Calculated properties

With hybrid DFT (HSE06), we obtain for O vacancy near the amorphous HfO$_2$/amorphous InGaZn$_4$O$_7$ interface (mixed Hf/Zn coordination (2 Hf, 1 Zn), 0.1 Å inside a-InGaZn$_4$O$_7$ from interface 2) (remark: one site in one model) a net spin magnetic moment in charge state +2 of 0.00 μ_B and a shortest Hf–Zn separation across the vacancy, charge state +2 of 3.46 Å.
With harmonic transition-state theory on optB88-vdW//rev-vdW-DF2, we obtain for cyclo[CCHCH(O)CH$_2$CH$_2$CH]* + O* → cyclo[CCCH$_2$CH$_2$CH(O)CH]* + OH* on W(110) (remark: the same calculation in rev-vdW-DF2 missed its lab check on barriers) a log10 of the forward reaction rate per site in s⁻¹ at unit coverages and 200 °C of 1.9, a log10 of the forward reaction rate per site in s⁻¹ at unit coverages and 300 °C of 3.9, a log10 of the forward reaction rate per site in s⁻¹ at unit coverages and 400 °C of 5.3 and a log10 of the reverse rate constant in s⁻¹ at 300 °C, per site at unit coverages of 7.4.
With PBEsol on HSE06 geometries, we obtain for the complex formed by Ge substituting for In and N substituting for O in bixbyite indium(III) oxide in Ia-3 (charge +3, spin 1/2, on the In site with 6 O at a mean 2.19 Å, about C1 symmetry, nucleus: In with 5 O at 2.12 to 2.15 Å, 2.88 Å from the atom with the most spin) (remark: the isotropic part lacks core polarization) a ¹¹⁵In isotropic hyperfine constant of -10.6 MHz and an axial hyperfine parameter b for indium-115 (with A∥ = a + 2b) of 1.53 MHz.
With DFT (r2SCAN), we obtain for a vacancy of Si next to interstitial Li in diamond cubic Si in Fd-3m (net spin 2 μB at charge +1 and 3 μB at charge 0) (remark: the spin is unsure; other motions may carry the capture; from an extrapolated curve; such barriers missed their lab check, and real ones can be far lower) a Marcus barrier height for electron trapping at the defect with charge +1 of 0.75 eV.
Calculations on the complex formed by In substituting for Zn and the Zn vacancy in B4 zinc(II) oxide (charge 0, spin 1/2, about C1 symmetry, nucleus: Zn with 4 O at 1.92 to 2.01 Å, 2.01 Å from the atom with the most spin) with r²SCAN on HSE06 geometries yield a ⁶⁷Zn quadrupolar coupling constant C$_Q$ of 11.1 MHz and a spin density integrated over the atom's Voronoi cell of 0.014 electrons.
With one-shot HSE06 on r²SCAN+rVV10 orbitals and geometries, we obtain for an isolated slab with 8 metal-atom layers built from bulk ferroelectric Pca21 ZrO$_2$ in the (110) orientation (bare 2×1 slab, polar axis along c) (remark: this method missed its lab check; the k-mesh can miss a band edge) an ionisation potential from the bulk valence band maximum averaged over the two faces of 6.85 eV.
Calculations on the ligand transfer Cl* + Hacac → acac* + HCl, which hands acac to a top Cu atom (originally bonded to 3 Cl) on CuCl(110) (cell area 1.60 nm²) with transition-state theory on HSE06-D3(BJ)//r²SCAN+rVV10 (remark: r2SCAN+rVV10 missed its lab check on barriers; a lower path may exist; the products lie above the transition state; the whole slab distorted, so it may not be the real surface) yield a log10 of the unimolecular rate constant in s⁻¹ at 150 °C, adsorbed state to transition state of -9.9, a log10 of the unimolecular rate constant in s⁻¹ at 250 °C, adsorbed state to transition state of -5.3 and a log10 of the unimolecular rate constant in s⁻¹ at 350 °C, adsorbed state to transition state of -2.1.
With hybrid DFT (HSE06), we obtain for Se on Mo's site in free-standing monolayer 2H-MoSe2 (remark: not checked against measurements) a formation energy when neutral (from solid Se and bcc Mo) of 5.83 eV, an E^f(q = 0) at the Mo-rich limit of 6.98 eV and an E^f(q = 0) at the Se-rich limit of 3.52 eV.
Calculations on an extra Na atom in amorphous Nb2O5 (charge +1, Fermi level at mid-gap, mean over cells' lowest sites) with DD-PBE0 on r²SCAN geometries (remark: not checked against measurements; a learned potential made the glass) yield a dissolution energy with respect to a free Na atom of -4.53 eV.
With r²SCAN-D4/SMD//B3LYP-D4, we obtain for HF$_2$⁻-induced Si–O scission of Si(NHSiH$_3$)(OSiH$_3$)(OH)-OSiH$_3$ (SiON cluster model) in water (3 additional explicit water molecules, 1 M etchant, associative mechanism) (remark: this method missed its lab check) a G$_{rel}$ of the reactant complex (RC) at 25 °C, with the infinitely separated reactants set to zero of 9.0 kJ mol⁻¹, a ΔG‡(TS1) vs. separated reactants (Si–F formation, 25 °C) of 35.1 kJ mol⁻¹, a ΔG of the first intermediate (adduct) vs. separated reactants at 25 °C of 24.1 kJ mol⁻¹, a ΔG of the second intermediate vs. separated reactants (adduct, 25 °C) of 23.2 kJ mol⁻¹, a G$_{rel}$ of the 3rd TS (Si-O bond-breaking step, T = 25 °C, zero at isolated reactants) of 38.6 kJ mol⁻¹ and a Gibbs energy ΔG of the post-reactive complex relative to the reactants at infinite separation (25 °C) of 9.3 kJ mol⁻¹.
With rev-vdW-DF2//r²SCAN+rVV10, we obtain for the reaction Mo(CO)6 → MoC6O6* (in which the surface's Si-O bond parts) on dried non-crystalline SiO$_2$ featuring exposed, strained Si sites and free OH groups at an areal density of 1.4 nm⁻² (supercell area of 1.45 nm²) (remark: not checked against measurements; one patch of a glass that a learned potential made; the slab has a lower form) a reaction energy before product desorption, relative to the separated reactants of -0.07 eV.
With HSE06 (partly with r²SCAN force constants) + T-matrix and Boltzmann transport, we obtain for V_O in indium gallium zinc oxide in R3m (ordered structure, O site coordinated by 3 Ga and 1 Zn, +2 charge state, electron-phonon scattering neglected, defect concentration 1×10²⁰ cm⁻³) (remark: the same calculation in r2SCAN missed its lab check on dopants that give free carriers; the defect's scattering is probably a little low; the change in the bonds probably reaches beyond the atoms calculated; the real, disordered material conducts heat much less well; a lower structure may have been missed; this charge state may not be the stable one) a lattice thermal conductivity perpendicular to the c axis at 300 K of 22.0 W/(m K) and a c-axis lattice thermal conductivity κ$_L$ at 300 K of 17.3 W/(m K).
Calculations on the complex formed by the O vacancy and interstitial H in hafnium orthosilicate in I4$_1$/amd (charge +1, Cs symmetry, local vibrational mode: the highest of 2, mainly a stretch of Si-H) with DFT (r2SCAN) (remark: the H fills the vacancy) yield a KE(defect H)/KE(mode) of 0.98 and an angle between the c axis and the displacement of the defect H atom of 59 °.
Calculations on an O atom (bonded to 1 Ga and 2 Zn; 2.93 Å from the defect) at an O vacancy holding one H (charge -1; as H on metal; the missing O was bonded to 4 Zn; nearest metals Zn at 1.6 Å, Zn at 1.8 Å, Zn at 1.9 Å, Zn at 2.1 Å and Zn at 2.9 Å) in amorphous Ga-Zn mixed oxide with a molar Ga-to-Zn ratio of 1:2 with HSE06 on r²SCAN geometries (remark: such values missed their lab check; a learned potential made the glass; it may ionize in a larger cell; metals trap two of the electrons, and in HSE06 such forms are almost never as stable as charge +1) yield a NQCC C_Q for ¹⁷O of 5.57 MHz.
Calculations on the elementary step SiCl$_2$I* + * → SiClI* + Cl* on tetragonal WSi$_2$(112) with Si termination with optB88-vdW//rev-vdW-DF2 (remark: not checked against measurements) yield a reaction energy relative to isolated adsorbed species, without coadsorbate interactions of -0.39 eV.
With ωB97M(2) with measured sublimation enthalpies and rev-vdW-DF2's formation energy of the solid, we obtain for the reaction TiF4(g) + 4 SiH3N(CH3)2(g) → TiSi2(s) + 4 CH3NCH2(g) + 2 SiF2(g) + 8 H2(g) (remark: the same calculation in ωB97M-V missed its lab check) an enthalpy of reaction at 298 K of 6.51 eV.